formula & space group & system & method & volume [Å³/atom] \\
\hline
tetragonal SrRh$_{2}$B$_{2}$N & I4/mmm, tetragonal & P = 5 GPa & HSEsol & 11.9 \\
RbTlI2 & R3m & - & PET-MAD-S 1.6 (machine-learned potential) & 47.1 \\
monoclinic Cd$_{2}$Mg$_{4}$SOTe$_{4}$ & C2, monoclinic & - & GGA-PBEsol & 27.2 \\
rhombohedral LaScIn$_{2}$O$_{6}$ & R-3, rhombohedral & - & r²SCAN & 15.1 \\
rhombohedral Cd$_{3}$HgSb$_{4}$As$_{4}$ & R3m, rhombohedral & - & AM05 & 24.6 \\
rhombohedral Rh$_{2}$CoAl$_{4}$ & R-3m, rhombohedral & - & r²SCAN & 14.1 \\
orthorhombic TaP & Cmcm, orthorhombic & - & AM05 & 14.8 \\
tetragonal TaNb$_{2}$Mo$_{5}$ & I4/mmm, tetragonal & - & DFT-LDA & 15.7 \\